Calculated properties

Crystal & Symmetry & System & Theory & Remark & Result \\
\hline
rock-salt InAs & Fm-3m & Zr substituting for In, 1 in 16 & HSE06 & doubtful: it includes the strain energy of another functional's geometry & substitution energy -2.0 eV \\
Pd$_{8}$AgZn$_{2}$ (100) & C2/m & thickness t = 19.6 Å & r²SCAN & - & work function 4.7 eV \\
CdHgZnS$_{3}$ & P2$_{1}$ & Sn on the Hg site (Sn$_\text{Hg}$), 1 out of 6 & BLYP & doubtful: it includes the strain energy of another functional's geometry & substitution energy 0.3 eV \\
SrRuIrGa$_{2}$ (100) & I$\bar{4}$m2 & thickness t = 8.5 Å & PBEsol & - & density of states within about 0.2 eV of the Fermi level 0.819 states/eV per atom \\